Crystal	Space group	Functional	Average volume per atom [Å³/atom]
CsRh2Al9	P6/mmm, no. 191	r2SCAN	19.5